DFT results

Tl2Co(H2P2O7)2·2H2O (P-1)
functional: r²SCAN+U
site moments (Co): 2.66 μB

La3Ga2Al9 (Immm)
functional: r2SCAN
width of hyperbolic range: 0.00 eV
mean interband ε2 from 800 to 2500 nm: 57

FePd4Cu3 (P4/mmm)
functional: r2SCAN
magnetisation: 0.45 T
spin polarisation at Fermi level: -32 %

FrFeSe2 (C2/c)
functional: r²SCAN+rVV10
largest spin moment within a sphere: 3.37 μB

ScRhZn11 (C2/m)
functional: r2SCAN
remark: metallic, and in good metals electrons carry most of the heat
bulk over shear modulus: 2.18
longitudinal sound speed: 4.77 km/s
transverse sound speed: 2.54 km/s
mean sound speed: 2.84 km/s
Debye temperature: 345 K
minimum lattice thermal conductivity: 0.91 W/(m K)

HoRh2B2C (I4/mmm)
functional: r2SCAN
interband ε2 (3 eV): 15
interband ε2 (5 eV): 6.8

La2In5Ge (Pbam)
functional: r2SCAN
reflectance (450 nm): 67 %
reflectance (550 nm): 71 %
reflectance (633 nm): 73 %
reflectance (650 nm): 73 %

SrV(PO4)2 (C2/m)
functional: r²SCAN+U
electron density of states mass: 14 m_e
effective density of conduction states at 300 K: 1.3e+21 per cm³
distance to the next conduction band of its spin: 0.05 eV
hole mass: 8.8 m_e
hole density of states mass: 13 m_e
effective density of valence states at 300 K: 1.1e+21 per cm³